First-principles data

NaAgCl2 [P-4m2] by PBEsol → second-order elastic constant C33 20.37 GPa, second-order elastic constant C44 3.92 GPa, polycrystalline Poisson's ratio ν (Hill average) 0.439, Debye temperature derived from elastic moduli 106.7 K
Cs2AlCl5 [P4/mmm] by PBEsol+D3(BJ) → second-order elastic constant C33 57.50 GPa, second-order elastic constant C44 14.70 GPa, polycrystalline Poisson's ratio ν (Hill average) 0.233, vL (polycrystal) 3.270 km s⁻¹, transverse sound velocity vt of the polycrystalline aggregate 1.929 km s⁻¹, Debye temperature derived from elastic moduli 205.7 K
RbGaPH [P63mc] by PBEsol → second-order elastic constant C33 54.36 GPa, second-order elastic constant C44 26.45 GPa, polycrystalline Poisson's ratio ν (Hill average) 0.226, vL (polycrystal) 4.523 km s⁻¹, transverse sound velocity vt of the polycrystalline aggregate 2.691 km s⁻¹, Debye temperature derived from elastic moduli 321.5 K
VNb2W3 [P4/mmm] by PBEsol → second-order elastic constant C33 402.9 GPa, second-order elastic constant C44 54.10 GPa, polycrystalline Poisson's ratio ν (Hill average) 0.369, vL (polycrystal) 5.010 km s⁻¹, transverse sound velocity vt of the polycrystalline aggregate 2.282 km s⁻¹, Debye temperature derived from elastic moduli 305.7 K
Hf3WAl2 [P-3m1] by PBEsol → second-order elastic constant C33 278.2 GPa, second-order elastic constant C44 59.96 GPa, polycrystalline Poisson's ratio ν (Hill average) 0.302, vL (polycrystal) 4.467 km s⁻¹, transverse sound velocity vt of the polycrystalline aggregate 2.378 km s⁻¹, Debye temperature derived from elastic moduli 301.1 K
HfTiAg [P4/nmm] by PBEsol → second-order elastic constant C33 156.8 GPa, second-order elastic constant C44 74.07 GPa, polycrystalline Poisson's ratio ν (Hill average) 0.316, vL (polycrystal) 4.372 km s⁻¹, transverse sound velocity vt of the polycrystalline aggregate 2.266 km s⁻¹, Debye temperature derived from elastic moduli 286.9 K
HfZrVN3 [P63mc] by PBEsol → second-order elastic constant C33 567.0 GPa, second-order elastic constant C44 119.6 GPa, polycrystalline Poisson's ratio ν (Hill average) 0.269, vL (polycrystal) 7.145 km s⁻¹, transverse sound velocity vt of the polycrystalline aggregate 4.016 km s⁻¹, Debye temperature derived from elastic moduli 607.0 K
Ta6CSb [R-3] by PBEsol → second-order elastic constant C33 311.2 GPa, second-order elastic constant C44 16.40 GPa, polycrystalline Poisson's ratio ν (Hill average) 0.445, vL (polycrystal) 3.967 km s⁻¹, transverse sound velocity vt of the polycrystalline aggregate 1.245 km s⁻¹, Debye temperature derived from elastic moduli 165.3 K
Ta3Li2 [I4/mmm] by PBEsol → second-order elastic constant C33 68.03 GPa, second-order elastic constant C44 27.30 GPa, polycrystalline Poisson's ratio ν (Hill average) 0.283, vL (polycrystal) 3.214 km s⁻¹, transverse sound velocity vt of the polycrystalline aggregate 1.769 km s⁻¹, Debye temperature derived from elastic moduli 227.5 K
AgGaGeO4 [I-4] by PBEsol → second-order elastic constant C33 80.22 GPa, second-order elastic constant C44 25.94 GPa, polycrystalline Poisson's ratio ν (Hill average) 0.369, vL (polycrystal) 4.458 km s⁻¹, transverse sound velocity vt of the polycrystalline aggregate 2.034 km s⁻¹, Debye temperature derived from elastic moduli 279.1 K
CdNiOS [P4/nmm] by PBEsol → second-order elastic constant C33 71.68 GPa, second-order elastic constant C44 4.81 GPa, polycrystalline Poisson's ratio ν (Hill average) 0.383
AgLa3Y2 [P4/mmm] by PBEsol → second-order elastic constant C33 44.23 GPa, second-order elastic constant C44 26.04 GPa, ħω_p (directional average) 3.352 eV, intraband plasma frequency ωp (E ∥ ab) 3.878 eV, intraband plasma energy for polarisation parallel to the c axis 1.907 eV, direction-averaged ρλ 14.05 10⁻¹⁶ Ω m²
NiAgAl4 [P4/mmm] by LDA → second-order elastic constant C33 147.7 GPa, second-order elastic constant C44 53.54 GPa, polycrystalline Poisson's ratio ν (Hill average) 0.314, vL (polycrystal) 6.018 km s⁻¹, transverse sound velocity vt of the polycrystalline aggregate 3.132 km s⁻¹, Debye temperature derived from elastic moduli 413.7 K
BaCaLa2Cu [P4/mmm] by PBEsol → second-order elastic constant C33 51.49 GPa, second-order elastic constant C44 13.27 GPa, ħω_p (directional average) 2.594 eV, intraband plasma frequency ωp (E ∥ ab) 2.427 eV, intraband plasma energy for polarisation parallel to the c axis 2.899 eV, direction-averaged ρλ 21.46 10⁻¹⁶ Ω m²
Ti3Cu4Ga2 [P-62m] by PBEsol → second-order elastic constant C33 157.3 GPa, second-order elastic constant C44 94.31 GPa, polycrystalline Poisson's ratio ν (Hill average) 0.336, vL (polycrystal) 5.511 km s⁻¹, transverse sound velocity vt of the polycrystalline aggregate 2.740 km s⁻¹, Debye temperature derived from elastic moduli 381.0 K
Mg2Y3Al [P-3m1] by HSE06 → second-order elastic constant C33 126.9 GPa, second-order elastic constant C44 31.11 GPa, polycrystalline Poisson's ratio ν (Hill average) 0.219, vL (polycrystal) 5.215 km s⁻¹, transverse sound velocity vt of the polycrystalline aggregate 3.127 km s⁻¹, Debye temperature derived from elastic moduli 347.9 K